With r2SCAN, we obtain for CAs (space group P6_3/mmc) (nonmagnetic calculation) a formation energy of 0.64 eV per atom. With r2SCAN, we obtain for DyCu3Mn4O12 (space group Im-3) a formation energy of -1.93 eV per atom. With r2SCAN+rVV10, we obtain for β-TeO2 (space group Pbca) a formation energy of -1.13 eV per atom. When it is measured, the formation enthalpy is -323 kJ/mol, or -1.12 eV/atom (orthorhombic). Calculations on MgTa2O6 (space group P42/mnm) with HSE06 yield a formation energy of -2.97 eV per atom. Calculations on MgIr2Si (space group P4/mmm) with r2SCAN yield a formation energy of -0.63 eV per atom. Calculations on Ni2Si3 (space group P6_3/mmc) with r2SCAN yield a formation energy of -0.38 eV per atom. Calculations on Cu16Ga15SbTe16S16 (space group P1) with r2SCANh yield a formation energy of -0.51 eV per atom. With PBEsol, we obtain for Li2MgPb (space group Fm-3m) a formation energy of -0.28 eV per atom.